Computed values

Within PBEsol+D3, SrCu₂S₂ (I4/mmm, No. 139) (remark: without LO-TO splitting) is found to have a maximum zone-center phonon frequency (no LO-TO splitting) of 318 cm^-1.